Calculations on a neutral Cu vacancy in Sr2UCu2S5 (C2/m) (30-atom cell) with HSE06 yield a calculated gap between the highest occupied and lowest unoccupied levels of 0.395 eV, a net spin magnetic moment per cell of 5 Bohr magnetons and a maximum local spin moment of 1.909 Bohr magnetons.

Calculations on the neutral Sn vacancy (VSn) (site 3 of 8) in ordered Sn0.8Ge0.2S0.9Se0.1 (P1, #1) (40 atoms per supercell) with N12 yield a calculated gap between the highest occupied and lowest unoccupied levels of 0.000 eV.

Calculations on Bi incorporated on the Sn sublattice (BiSn) in ordered Sn0.25Ge0.75Te (R3m, #160) (substituted fraction x = 1/4) with vdW-DF3-opt1 yield a calculated gap between the highest occupied and lowest unoccupied levels of 0.000 eV.

With HSE06, we obtain for K incorporated on the Mo sublattice (KMo) in scheelite-type calcium molybdate (I41/a, #88) (substituted fraction x = 1/8) a calculated gap between the highest occupied and lowest unoccupied levels of 0.000 eV, a net spin magnetic moment per cell of 3 Bohr magnetons and a maximum local spin moment of 0.430 Bohr magnetons.